Calculated properties

La2AgCu3 (space group Pmm2) was studied in r²SCAN, where its near-Fermi-level density of states (DOS, window half-width ≈ 0.2 eV) equals 0.622 states/eV per atom, its Drude plasma energy ħω_p averaged over directions equals 4.700 eV and its (ρλ)_avg over directions equals 13.15 10⁻¹⁶ Ω m².
Within HSE03, MgAgInTe3 (space group Cm) (on the lattice of MgAgGaTe3) is found to have a calculated E_gap of 1.19 eV.
ordered Ge0.625Si0.375 (space group R3m, no. 160) (+2.4% axial strain along [11-20] at fixed cross-section) was studied in r²SCAN, where its wavenumber of the lowest-lying optical phonon at the Brillouin zone centre (negative if imaginary) equals 62.33 1/cm.
In3GaAl2As6 (space group P3m1) was studied in HSE, where its calculated E_gap equals 0.78 eV.
ordered Zr0.5Ti0.5Te2 (space group P2/m, no. 10) (+1.8% [010]/[100] shear strain) was studied in HSE06+D3(BJ) (remark: doubtful), where its near-Fermi-level density of states (DOS, window half-width ≈ 0.2 eV) equals 0.248 states/eV per atom.
Within GFN1-xTB (tight binding), omega-phase Ti (remark: without LO-TO splitting) is found to have a highest-frequency Γ mode without LO–TO splitting of 281 1/cm.
Zr4C2SbP (space group P-6m2, no. 187) was studied in GGA-PBEsol, where its bulk modulus K equals 161 GPa.
Within PET-MAD-S 1.6 (machine-learned potential), CuAg3Si2Se6 (space group P1) (at 1 GPa) is found to have a mean atomic volume of 23.1 A^3/atom.
Y2Co2CSi2 (space group C2/m, no. 12) (pressurized to 1.5 GPa) was studied in r²SCAN, where its mean atomic volume equals 15.0 A^3/atom.
ordered Si0.5Ge0.5 (space group P-6m2, no. 187) was studied in PBEsol on HSE06 bands with spin–orbit coupling (remark: doubtful), where its orientation-averaged electron mobility at 300 K equals 249.0 cm²/Vs, its basal-plane electron mobility at 300 K equals 270.9 cm²/Vs, its μ_n (∥ c, T = 300 K) equals 205.2 cm²/Vs, its directionally averaged hole mobility at 300 K equals 4628 cm²/Vs and its μ_h (⊥ c, 300 K) equals 5912 cm²/Vs.
NiPt (space group P4/mmm, no. 123) (in the RuPt lattice) was studied in r²SCAN (remark: doubtful), where its wavenumber of the lowest-lying optical phonon at the Brillouin zone centre (negative if imaginary) equals 110.2 1/cm.
RbCd4P2As (space group R-3m, no. 166) ((0001) biaxial strain, ε = +0.5%) was studied in r2SCANh, where its mean atomic volume equals 26.1 A^3/atom.
Within TASK, YInSe2 (space group R3m, no. 160) is found to have a calculated smallest valence-to-conduction band gap at the same k-point of 2.833 eV.
Within PET-OMat-S (machine-learned potential), ordered Hf0.75Ti0.25RhBi (space group P-43m, no. 215) is found to have a polycrystalline longitudinal sound velocity of 4.133 km s⁻¹, a transverse acoustic velocity v_T in polycrystalline form of 2.015 km s⁻¹ and a θ_D from the mean sound velocity of 241.3 K.
NiPdIn4 (space group P4/mmm, no. 123) was studied in HSE, where its E_f equals -0.37 eV per atom.
Within SevenNet-l3i5 (machine-learned potential), HgMnPd (space group P4/nmm, no. 129) (remark: not the ground state; doubtful: it relaxed to a cell whose proportions differ from the given one's by over 8%) is found to have an elastic tensor component C44 of 25.79 GPa, a VRH Poisson's ratio of 0.399, a polycrystalline longitudinal sound velocity of 4.359 km s⁻¹, a transverse acoustic velocity v_T in polycrystalline form of 1.787 km s⁻¹ and a θ_D from the mean sound velocity of 237.4 K.